{"formula": "GaAs", "sg": "F-43m", "case": "Ga on As's site at the As core of the Lomer edge dislocation, Burgers vector 1/2⟨110⟩, line along ⟨110⟩, glide plane (001), core structure: 5/7 ring, one defect per 16.0 Å of line", "xc": "r2SCAN meta-GGA", "remark": "not checked against measurements; the crystal between the cell's cores is strongly sheared", "transition level above the bulk valence band (+1/0, in the bulk) [eV]": 0.05, "transition level above the bulk valence band (0/-1, in the bulk) [eV]": 0.21, "transition level above the bulk valence band (-1/-2, in the bulk) [eV]": 0.52}
{"formula": "pristine GaP(110)", "case": "reaction NH3(g) → NH2* + H* (dissociative adsorption; NH2 goes to the Ga atom and H to the P atom) at two bonded surface atoms (bare Ga and bare P), 1.25 nm² cell", "xc": "RPBE//r2SCAN+rVV10", "remark": "not checked against measurements", "adsorption energy before reaction (negative if bound) [eV]": -0.83, "reaction energy (from the separated reactants to the product) [eV]": 0.03}
{"formula": "amorphous SiO2 slab bearing 1.4 free OH groups per square nanometer", "case": "one impact of a neutral 50 eV Ar atom, incident at 30° from the normal, on a line that passes 1.65 Å from O 0.6 Å below the top and 1.90 Å from Si 1.2 Å below the top, slab at 0 K, depths below the host's highest atom, negative above it", "xc": "r2SCAN molecular dynamics", "remark": "one trajectory, not a mean; a learned potential made the glass", "depth of the projectile (at 26.7 fs) [Å]": 0.49, "depth of the projectile (at 31.2 fs) [Å]": 0.97, "depth of the projectile (at 53.6 fs) [Å]": 3.30, "depth of the projectile (at 60.5 fs) [Å]": 3.93, "depth of the projectile (at 96.5 fs) [Å]": 5.37, "depth of the projectile (at 240.5 fs) [Å]": 2.36}
{"formula": "the reaction HCOOH* → HCOO* + H* on Ru(0001) precovered with 3.1 Me-amd per nm²", "case": "1.59 nm² cell, Me-amd: N,N'-dimethylacetamidinate", "xc": "rev-vdW-DF2", "remark": "this method missed its lab check on clean surfaces' barriers; it binds differently on the clean surface; the clean surface's cell may differ in width", "energy of the transition state less that on the clean surface, both relative to the gas [eV]": 0.13}
{"formula": "antimony telluride", "case": "primary knock-on tellurium atom, tetradymite structure, bonded to 3 Sb, 140-atom cell at 0 K, at r2SCAN+rVV10's lattice, kicked about 3° off [10-10], 64° from pointing at a bonded neighbour, on a line that passes 1.8 Å from the Sb atom 4.9 Å ahead, one trajectory after a recoil of 8.29 eV", "xc": "r2SCAN molecular dynamics", "potential energy over the perfect crystal's (at 8.04 fs) [eV]": 0.13, "potential energy over the perfect crystal's (at 11.25 fs) [eV]": 0.24, "potential energy over the perfect crystal's (at 17.72 fs) [eV]": 0.54, "potential energy over the perfect crystal's (at 24.34 fs) [eV]": 0.91, "potential energy over the perfect crystal's (at 34.59 fs) [eV]": 1.50, "potential energy over the perfect crystal's (at 52.88 fs) [eV]": 2.66}
{"formula": "reaction Mo(PhEt)2* → Mo(PhEt)* + PhEt* on Mo(321) precovered with 0.6 PhEt per nm²", "case": "1.67 nm² cell, PhEt: ethylbenzene", "xc": "optB88-vdW//rev-vdW-DF2", "remark": "the same calculation in rev-vdW-DF2 missed its lab check on clean surfaces' barriers; an adsorbate's ring lies on the surface, and has nearly left its metal", "activation barrier from the adsorbed reactant [eV]": 0.34}
{"formula": "C DB with three Si nearest neighbours near the interface of SiO2/4H-SiC, polar faces", "case": "0.8 Å into the 4H-SiC from interface 2, the C face, (000-1), of 4H-SiC against SiO2, total charge 0, reaction: C-H + HCl → C-Cl + H2", "xc": "r2SCAN+rVV10", "remark": "one path at one site in one model; an end point may not be fully relaxed; not checked against measurements", "energy of the transition state relative to the neutral passivated site alone and HCl in the gas [eV]": 5.97, "reaction energy from separated reactants to separated products [eV]": 1.75}
{"formula": "gas-phase ion-pair formation e⁻ + AlCl2(SMe) → AlCl2⁻ + SMe⁺ (rearranged) + e⁻", "xc": "B2GP-PLYP-D3(BJ)//ωB97X-D3(BJ)", "remark": "not checked against measurements", "thermochemical threshold energy at 0 K [eV]": 9.40}
{"formula": "dinickel silicide", "sg": "Pnma, #62", "case": "self-supporting film (orientation (010), thickness 0.37 nm), 2 atomic layers", "xc": "RPBE on rescaled r2SCAN geometries", "remark": "not checked against measurements", "excess energy over the bulk crystal (0 K) [eV/atom]": 0.636, "excess energy per nominal surface area (0 K) [J/m²]": 1.70}
{"formula": "a-In-Zn-O (cation ratio In:Zn = 2:1)", "case": "O atom (bonded to 3 In and 1 Zn; 2.87 Å from the defect) (the higher in coupling of 2 such) at interstitial H (charge -1; as H on metal; nearest metals In at 1.8 Å, In at 2.0 Å, Zn at 2.9 Å, Zn at 3.1 Å and In at 3.4 Å)", "xc": "r2SCAN meta-GGA", "remark": "such values missed their lab check; a learned potential made the glass; usually not the lowest form at this charge", "quadrupole coupling C_Q of ¹⁷O [MHz]": 2.51, "field-gradient asymmetry η": 0.35}
{"formula": "amorphous In-Ga-Zn-O (In:Ga:Zn = 1:3:6)", "case": "Zn atom (with a share of the trapped electrons; neighbours O at 1.85, 1.85 and 1.99 Å; nearest metal Ga at 2.83 Å; 2.65 Å from the defect) at an O vacancy (charge 0; the missing O was bonded to 4 Zn; nearest metals Zn at 1.6 Å, Zn at 1.8 Å, Zn at 1.9 Å, Zn at 2.6 Å and Ga at 3.5 Å)", "xc": "LAK on r2SCAN geometries", "remark": "such values missed their lab check; a learned potential made the glass", "quadrupole coupling C_Q of ⁶⁷Zn [MHz]": 49.7, "field-gradient asymmetry η": 0.81}
{"formula": "Sn:ZrO2 in the antipolar Pbca phase, 6.25 cation% Sn", "case": "clamped to the polar phase's (111) plane at +2% biaxial strain, in its own lowest orientation, one quasi-random Zr30Sn2O64 cell", "xc": "DFT-LDA", "remark": "not checked against measurements", "shortest edge of the pseudocubic cell [Å]": 5.039, "middle edge of the pseudocubic cell [Å]": 5.069, "longest edge of the pseudocubic cell [Å]": 5.253}
{"formula": "heavily sulfur-doped 4H-SiC (P6_3mc) with 1.56% silicon-site substitution (7.6×10²⁰ cm⁻³)", "case": "periodic array of neutral dopants, site beside 4 C (hexagonal), at the undoped r2SCAN lattice, site symmetry m, no spin-orbit coupling", "xc": "LAK on r2SCAN geometries", "remark": "not checked against measurements; another form is close in energy, and other methods may prefer it", "calculated mean energy of the S s level in the gap (above the valence band edge) [eV]": 2.93, "calculated bottom of the S s level in the gap (above the valence band edge) [eV]": 2.75, "calculated top of the S s level in the gap (above the valence band edge) [eV]": 3.07, "filling of the S s level in the gap [%]": 0.0, "share on S of the S s level in the gap [%]": 29}
{"formula": "Zn2SnO4 (P4122) with W on 25% of the Sn sites (3.1×10²¹ cm⁻³)", "case": "periodic array of neutral dopants, at the undoped r2SCAN lattice, no spin-orbit coupling", "xc": "r2SCAN meta-GGA", "remark": "not checked against measurements; dopant states pin the Fermi level, so the carrier count is an estimate", "band velocity relative to the undoped band's (corrected for the array's band folding, conduction band, at the level that one electron per dopant would reach)": 0.95, "spectral weight kept by the unfolded band (conduction band, at the level that one electron per dopant would reach) [%]": 84, "share of the band on W (conduction band, at the level that one electron per dopant would reach) [%]": 6.4, "share of the band on the replaced atom before doping (conduction band, at the level that one electron per dopant would reach) [%]": 5.5}
{"formula": "Al(C2H5)2 adsorbed on Al/Cu-terminated θ-CuAl2(101)", "xc": "rev-vdW-DF2", "net Bader charge on the adsorbate [e]": 0.44, "work function change on adsorption (one adsorbate per 1.41 nm²) [eV]": -0.13, "highest harmonic wavenumber of the adsorbate [cm-1]": 2979}
{"formula": "monoclinic hafnium oxide", "case": "defect pair of La replacing Hf and Ta replacing Hf, charge -1, spin 1/2, about C1 symmetry, nucleus: La with 7 O at 2.25 to 2.45 Å, part of the defect, 3.35 Å from the atom with the most spin", "xc": "DD-PBE0 on HSE06 geometries", "remark": "hardly checked against measurements for such a metal; the isotropic part lacks core polarization", "isotropic ¹³⁹La hyperfine coupling a [MHz]": 0.43, "axial ¹³⁹La hyperfine coupling b (A∥ = a + 2b) [MHz]": 0.49}
{"formula": "a-In-Zn-O (cation ratio In:Zn = 1:2)", "case": "O atom (bonded to 2 In and 2 Zn at 1.99 to 2.19 Å), defect-free, quenched sample 3", "xc": "LAK on r2SCAN geometries", "remark": "such values missed their lab check; a learned potential made the glass", "quadrupole coupling C_Q of ¹⁷O [MHz]": -2.75}
{"formula": "bare Al(111)", "case": "band of the umbrella of CH3 bonded to Si (3 modes per cell) at the reacting site before the step SiMe3* → SiMe2* + Me* (earlier: SiMe3(NMe2) dissociates at its bond to NMe2), 1.1 nm² cell", "xc": "rev-vdW-DF2", "remark": "such values missed their lab check in r2SCAN+rVV10", "harmonic wavenumber (intensity-weighted mean) [cm-1]": 1220}
{"formula": "polar orthorhombic (Pca21) ZrO2 with Ti on 12.5% of the cation sites", "case": "(001) film at -2% biaxial strain, one quasi-random Zr28Ti4O64 cell, uniform polarization reversal with oxygen crossing the cation planes, through Pbcm", "xc": "r2SCAN meta-GGA", "remark": "the same calculation in r2SCAN+rVV10 missed its lab check; real films switch at far lower fields", "intrinsic coercive field from the path's steepest slope (forward) [MV/cm]": 11.2, "intrinsic coercive field from the path's steepest slope (backward) [MV/cm]": 11.1}
{"formula": "4H-silicon carbide", "case": "Sc replacing Si, 4H polytype, charge -1, on the Si site with 4 C at 1.88 to 1.89 Å, atom: Si with 4 C at 1.82 to 1.90 Å, 3.1 Å from the defect", "xc": "r2SCAN ΔSCF", "remark": "such values missed their lab check; the frozen core may make Si's shifts 10 to 20% too large", "core-level Si 2p binding-energy shift (relative to the same site in the perfect crystal) [eV]": -0.51, "core-level Si 2p binding-energy shift (relative to the mean over Si's sites in the perfect crystal) [eV]": -0.52, "initial-state part of the Si 2p shift (relative to the same site in the perfect crystal) [eV]": -0.50, "final-state (screening) part of the Si 2p shift (relative to the same site in the perfect crystal) [eV]": -0.01}
{"formula": "the aqueous cleavage of the Si-Si bond of Si(SiH3)(SnH3)(OH)-SiH3 (a cluster model of SiGeSn) by HF2⁻", "case": "3 further explicit waters, etchant at 1 mol/L, associative path", "xc": "ωB97M-V/C-PCM//B3LYP-D4", "remark": "this method missed its lab check", "Gibbs energy barrier at 25 °C (largest rise from the reactants or any minimum reached first) [kJ/mol]": 71.7, "log10 of the Eyring rate per bond in s⁻¹ (25 °C, 1 mol/L of etchant)": 0.2}
{"formula": "hydroxylated (0001) surface of α-Al2O3 with a bridging OH density of 15.3 nm⁻²", "case": "reaction O-AlBr2* + H2O → O-AlBr(OH)* + HBr (co-reactant's ligand exchange; following O-H* + AlBr3 → O-AlBr2* + HBr; the grafted Al is bonded to one O and two OH of the surface), 1.37 nm² cell", "xc": "RPBE//r2SCAN+rVV10", "remark": "r2SCAN+rVV10 missed its lab check on barriers; a lower path may exist; the saddle may be that of another motion", "activation barrier (from the adsorbed state) [eV]": 0.36, "transition-state energy (relative to the separated reactants) [eV]": 0.11, "reverse barrier (from the adsorbed state) [eV]": 0.24}
{"formula": "amorphous In-Ga-Zn-O (In:Ga:Zn = 2:1:3)", "case": "O atom (bonded to 4 Zn at 1.85 to 2.03 Å), defect-free, quenched sample 5", "xc": "LAK on r2SCAN geometries", "remark": "such values missed their lab check; a learned potential made the glass; the sign means little, as η is near 1", "quadrupole coupling C_Q of ¹⁷O [MHz]": 1.81}
{"formula": "Al-Ir compound Al3Ir", "sg": "P63/mmc, #194", "case": "self-supporting film (orientation (11-20), thickness 0.43 nm), 2 atomic layers", "xc": "r2SCAN meta-GGA", "remark": "not checked against measurements", "excess energy over the bulk crystal (0 K) [eV/atom]": 0.685, "excess energy per nominal surface area (0 K) [J/m²]": 1.53}